Calculated properties

Q: What does r2SCAN+rVV10 give for YScTe3 [R-3]?
A: The volume per atom is 32.7 Å³ per atom.

Task: estimate the r²SCAN result for tetragonal LiErO2.
Answer: density 6.99 g/cc and energy relative to competing phases 16 meV atom⁻¹

Task: estimate the r2SCAN+U result for CsNiO2 [#64].
Answer: calculated smallest direct band-gap energy E_g,dir 1.66 eV

Task: estimate the r²SCAN result for Rh4GeTe3 [#63].
Answer: shear modulus of elasticity 37 GPa and Young's modulus 102 GPa